Computed values

sigma-9 (114)[1-10] symmetric tilt grain boundary in bcc Mo containing Ag, one segregated atom for every 0.84 nm² of boundary; RPBE (remark: the same calculation in r2SCAN missed its lab check); solute segregation energy to the lowest-energy site from a substitutional site in bulk Mo (negative if bound) -1.33 eV